DFT results

* a-InGaZnO4 (cooling rate 270 K/ps), Ga atom (bonded to 4 O at 1.84 to 1.92 Å), undefected host, quenched structure no. 8: HSE06 on r²SCAN geometries (remark: such values missed their lab check; a learned potential made the glass; the sign means little, as η is near 1) ⁷¹Ga quadrupole coupling constant (C_Q) -10.8 MHz